At the DFT-r2SCAN level, the MgZnO2(010) surface [C2/m] (4.5 Å thick film) shows a calculated band gap of 0.61 eV. In experiments on Mg0.5Zn0.5O (alloy), the band gap is 4.5 eV (film, metastable solid solution). At the SCAN level, a nitrogen-for-oxygen substitution (N_O) (4-fold site) in monoclinic HfO2 [P2_1/c] (x_N = 12.5%) shows a net spin moment of the cell of 1 μB and a largest spin moment on one atom of 0.504 μB. According to DFT-PBEsol, a neutral zinc antisite on the carbon site (Zn_C) in smithsonite (ZnCO3) (cell size N_atoms = 40) has a net spin moment of the cell of 2 μB and a largest spin moment on one atom of 0.341 μB. At the DFT-PBE level, PdNiGeSi [P2_1/m] shows a shortest distance between two atoms of 2.356 Å. At the DFT-PBE level, the TaW2(10-10) surface [P-3m1] (15.8 Å thick film) shows a surface energy of 3.36 J/m². According to DFT-r2SCAN, NaLiH4N2 [Fdd2] has a hole mass (harmonic mean over directions) of 1.419 m_e and a highest zone-centre vibration of the computed cell of 3489 cm⁻¹. At the SevenNet-l3i5 (machine-learned potential) level, rock-salt CaSe [Fm-3m] shows a formation energy of -2.02 eV per atom. As measured, it has a formation enthalpy of -368.2 kJ/mol (B1, 298.15 K). At the SevenNet-l3i5 (machine-learned potential) level, NbVC [P3m1] shows an elastic constant C44 of 68.61 GPa. According to vdW-DF-cx, the (11-20) surface of ZrTiN2 [R-3m] (9.3 Å film) has a work function of 2.91 eV. According to DFT-PBEsol, neutral interstitial cesium (Cs_i) in Cs2HgGeCl6 [Amm2] (cell size N_atoms = 30) has a largest shift of a host atom of 1.052 Å. According to DFT-PBEsol, Mg2HgS2Se [P3m1] has a lattice constant a of 4.119 Å and a lattice constant c of 10.05 Å. At the DFT-PBEsol level, the (11-20) surface of LiVOS [R3m] (8.9 Å film) (remark: doubtful: the cells may differ in a second way, such as a distortion that only some of them made, so their differences needn't come from the stated change) shows a surface energy of 0.32 J/m². At the DFT (LDA) level, neutral oxygen in an interstitial position (O_i) in C11b WSi2 (cell size N_atoms = 27) shows a density of states within about 0.4 eV of the Fermi level of 0.193 states/eV per atom. At the DFT-PBEsol level, Ta3Nb2VAsP5 [Cm] shows a formation energy of -0.95 eV per atom. According to SevenNet-0 (machine-learned potential), a neutral O interstitial in NaAlSi [P4/nmm] (24-atom cell, from the pure elements) has a formation energy of -3.46 eV. At the DFT-PBE level, a neutral vacancy on the aluminum sublattice (V_Al) (site 2 of 4) in TiTaAl4 [Amm2] (cell size N_atoms = 36) shows a density of states within about 0.4 eV of the Fermi level of 0.454 states/eV per atom. According to DFT-PBEsol, rock-salt CdO has a shear modulus (Hill average) of 48.70 GPa, a Young's modulus (Hill average) of 131.5 GPa, an elastic constant C11 of 213.9 GPa, an elastic constant C12 of 112.0 GPa, an elastic constant C44 of 47.27 GPa and a Poisson's ratio (Hill average) of 0.350. According to DFT-PBE, the (100) surface of Mg5ZnO6 [C2/m] (19.2 Å film) has an electron affinity of 1.94 eV. At the DFT-PBE level, Ta5WNb2C6 [Pm] shows a volume of 12.3 Å³ per atom. At the DFT-PBE level, the fluorite-type SrCl2(111) surface (4.0 Å thick film) shows an electron affinity of 2.39 eV. According to r2SCAN+D3(BJ), an arsenic-for-sulfur substitution (As_S) (site 4 of 4) in WMo3S8 [Pmm2] (1/16 substitution) has a calculated widest gap near the Fermi level of 0.604 eV and a calculated gap between filled and empty levels of 0.000 eV. According to DFT-PBE, the Sc3Cd(0001) surface [P6_3/mmc] (15.6 Å thick film) has a mean distance to the nearest neighbour of 3.143 Å, a distance between the film's outermost nuclei of 13.03 Å and a shortest distance between two atoms of 3.097 Å. According to DFT (LDA), the RuNiAl6(11-20) surface [P-6m2] (8.4 Å thick film) has a calculated band gap of 0.00 eV. At the DFT-PBE level, MgNi2In [I4/mmm] shows a lattice constant a of 4.358 Å, a lattice constant c of 6.222 Å, a density of 7.208 g/cm³, a mean distance to the nearest neighbour of 2.677 Å and a mean distance from Ni to its 8 nearest neighbours of 2.677 Å. At the DFT-PBEsol level, a neutral H interstitial in GaAlN2 [Pmc21] (32-atom cell) shows a net spin moment of the cell of 1 μB and a largest spin moment on one atom of 0.429 μB. At the DFT-HSE06 level, the (010) surface of In2GaAsSb2 [Imm2] (6.7 Å film) shows an electron affinity of 4.39 eV. At the DFT-PBE level, a neutral vacancy on the tantalum sublattice (V_Ta) (site 1 of 2) in LuScTa2O8 [C2] (cell size N_atoms = 24) shows a net spin moment of the cell of 5 μB and a largest spin moment on one atom of 0.981 μB. According to DFT-r2SCAN, a neutral vacancy on the phosphorus sublattice (V_P) in Al4PBi2Sb [P3m1] (cell size N_atoms = 32) has a mean outward shift of the defect site's first shell of neighbours of -0.235 Å and a largest shift of a host atom of 0.966 Å. At the PET-OMAD-S+D3(BJ) (machine-learned potential) level, Al5P4As [R3m] shows a bulk modulus of 84 GPa. At the DFT-PBEsol level, a sheet of Pt6TeSe10S shows a mean distance to the nearest neighbour of 2.479 Å, a height between the outermost atoms of 2.873 Å, a lattice constant a of 6.413 Å, a lattice constant b of 11.12 Å, a mean distance from S to its 3 nearest neighbours of 2.392 Å and a mean distance from Te to its 3 nearest neighbours of 2.627 Å. At the DFT-PBE level, a (001)-oriented film of ZrSi2 (thickness of about 9 Å, with substitution of the outermost Zr by Ti) shows a work function of 4.60 eV. At the DFT-PBE level, the zinc-blende SnC(110) surface (H-capped slab of thickness 9.0 Å) shows an ionization energy of 4.54 eV.